Compound; System; Functional; Remark; Result
amorphous In₂O₃; "In atom (bonded to 6 O; 3.77 Å from the defect) at an O vacancy with one H 2.1 Å away (charge -1; as H on metal; the missing O was bonded to 3 In; the metals nearest to the vacant site are In at 1.6 Å, In at 1.8 Å, In at 2.1 Å, In at 3.6 Å and In at 3.8 Å)"; HSE06 on r²SCAN geometries; "such values missed their lab check, which had only other elements; a learned potential made the glass; it may ionize in a larger cell; metals trap two of the electrons, and in HSE06 such forms are almost never as stable as charge +1"; indium-115 quadrupolar coupling C_Q 154 MHz
O diffusion along the coincidence interface of Ir(111) with two sheets of graphene; 13:16 interface supercell, layers twisted by 13.9°, graphene lattice strained -0.5% and -0.5%; rev-vdW-DF2; "the same calculation in r2SCAN missed its lab check; an idealized interface"; "energy barrier for interstitial oxygen migration parallel to [-101] 0.72 eV; energy barrier for interstitial oxygen migration parallel to [1-21] 0.72 eV"